{"compound": "trigonal MoAsTeSe", "space_group": "No. 164", "method": "r²SCAN+D4", "remark": "or more", "electron mass in the heaviest direction [mₑ]": 50, "hole mass in the heaviest direction [mₑ]": 50}
{"compound": "hexagonal HgXe3", "space_group": "No. 194", "method": "r²SCAN+D4", "remark": "or more", "electron mass in the heaviest direction [mₑ]": 50, "hole mass in the heaviest direction [mₑ]": 50}
{"compound": "tetragonal Ba2FeNbO6", "space_group": "No. 123", "method": "DFT (r2SCAN)", "remark": "or more", "electron mass in the heaviest direction [mₑ]": 50, "hole mass in the heaviest direction [mₑ]": 50}
{"compound": "tetragonal Ca2TiO4", "space_group": "No. 139", "method": "a calculation of effective masses (r²SCAN on HSE06's structure, without spin-orbit coupling)", "remark": "or more", "electron mass in the heaviest direction [mₑ]": 50}
{"compound": "monoclinic RbAuBr3", "space_group": "No. 12", "method": "r²SCAN+rVV10", "remark": "or more", "electron mass in the heaviest direction [mₑ]": 50}
{"compound": "orthorhombic NaTiON", "space_group": "No. 57", "method": "DFT (r2SCAN)", "remark": "or more", "electron mass in the heaviest direction [mₑ]": 50, "hole mass in the heaviest direction [mₑ]": 50}
{"compound": "monoclinic RbAuCl3", "space_group": "No. 12", "method": "DFT (r2SCAN)", "remark": "or more", "electron mass in the heaviest direction [mₑ]": 50, "greatest mass of either carrier in any direction in r2SCAN [mₑ]": 50}
{"compound": "monoclinic Ge2HBr·2H2O", "space_group": "No. 8", "method": "r²SCAN+rVV10", "remark": "or more", "electron mass in the heaviest direction [mₑ]": 50, "hole mass in the heaviest direction [mₑ]": 50}
{"compound": "Li5CdO3", "space_group": "P2/c", "method": "a calculation of effective masses (r²SCAN on HSE06's structure, without spin-orbit coupling)", "remark": "or more", "electron mass in the heaviest direction [mₑ]": 50}
{"compound": "tetragonal Ba4Hf3PoO12", "space_group": "No. 87", "method": "a calculation of effective masses (r²SCAN on HSE06's structure, without spin-orbit coupling)", "remark": "or more", "electron mass in the heaviest direction [mₑ]": 50}
{"compound": "Pb2ZrTiO6", "space_group": "P4mm", "method": "a calculation of effective masses (r²SCAN on HSE06's structure, without spin-orbit coupling)", "remark": "or more", "electron mass in the heaviest direction [mₑ]": 50}
{"compound": "layered perovskite K2SrTa2O7", "method": "DFT (r2SCAN)", "remark": "or more", "electron mass in the heaviest direction [mₑ]": 50}